4H-SiC, complex of magnesium on the silicon site and vanadium on the silicon site, 4H polytype, charge -2, C1 symmetry, local vibrational mode: the 3rd highest of 4, mostly of atoms other than the defect's Mg, in a phonon gap by r²SCAN (remark: its lab check passed, but had no case like this) → harmonic wavenumber shift Δν̃ of the ²⁶Mg-labelled defect relative to the ²⁴Mg defect -1.7 cm^-1
2H-MoS2 (space group P63/mmc), F on S's site next to interstitial H, 2H polytype, at the measured lattice, charge -1, Cs symmetry, local vibrational mode: the highest of 4 by r²SCAN → deuterium isotopic shift Δν in the harmonic approximation (D substituted for the defect H) -355.6 cm^-1, harmonic H/D frequency ratio with the defect's H replaced by D 1.405
bixbyite In2O3 (space group Ia-3), Si on In's site next to Ti on In's site, charge +2, C1 symmetry, local vibrational mode: the 5th highest of 5 found about its light atoms by r²SCAN (remark: its lab check passed, but had no case like this) → Δω_harm (²⁸Si→³⁰Si at defect Si) -2.7 cm^-1, ¹⁶O → ¹⁸O isotope shift of the harmonic frequency for a nearby O atom -14.0 cm^-1
β-Ga2O3, carbon–germanium complex (CO–GeGa), charge 0, at a 3-fold site of O and a 4-fold site of Ga, C1 symmetry, local vibrational mode: the highest of 2, mainly a stretch of Ge-C by r²SCAN (remark: its lab check passed, but had no case like this) → ¹²C→¹³C isotope shift of the harmonic frequency for the defect's C atom -31.9 cm^-1
2H-WSe2, oxygen–oxygen complex (OSe–OSe), 2H polytype, at the measured lattice, charge 0, D3h symmetry, local vibrational mode: the 2nd highest of 4, shared by the defect's O and O by r²SCAN → change in harmonic vibrational wavenumber when oxygen-18 replaces both oxygen-16 atoms of the defect -25.8 cm^-1
cubic Y2O3 (space group Ia-3), Al on Y's site next to interstitial O, charge -2, C1 symmetry, local vibrational mode: the highest of 5, shared by the defect's O and Al by r²SCAN (remark: its lab check passed, but had no case like this) → ν_harm(¹⁸O) − ν_harm(¹⁶O) for isotopic substitution of the defect O -29.8 cm^-1
zinc-blende InP (space group F-43m), Sn on In's site next to interstitial H, charge 0, C3v symmetry, local vibrational mode: the highest of 4, mainly a stretch of P-H by r²SCAN → deuterium isotopic shift Δν in the harmonic approximation (D substituted for the defect H) -627.9 cm^-1, harmonic H/D frequency ratio with the defect's H replaced by D 1.395
wurtzite GaN (space group P63mc), B on Ga's site next to S on N's site, charge +1, Cs symmetry, local vibrational mode: the 3rd highest of 8 by r²SCAN (remark: may lie within the host's longitudinal optical band) → Δω_harm (¹¹B→¹⁰B at defect B) 10.7 cm^-1
B4 ZnO, nitrogen–lithium complex (N_O–Li_i), charge 0, Cs symmetry, local vibrational mode: the 6th highest of 6, mostly of atoms other than the defect's N and Li, in a phonon gap by r²SCAN (remark: its lab check passed, but had no case like this) → harmonic wavenumber shift Δν for ¹⁸O-for-¹⁶O substitution at one oxygen atom 1.91 Å from the defect's lithium -13.9 cm^-1
α-quartz GeO2 (space group P3121), P on Ge's site next to a vacancy of O, charge -1, C1 symmetry, local vibrational mode: the highest of 7, mainly a stretch of O-P by r²SCAN (remark: its lab check passed, but had no case like this) → harmonic wavenumber shift Δν for ¹⁸O-for-¹⁶O substitution at one oxygen atom 1.48 Å from the defect's phosphorus -37.1 cm^-1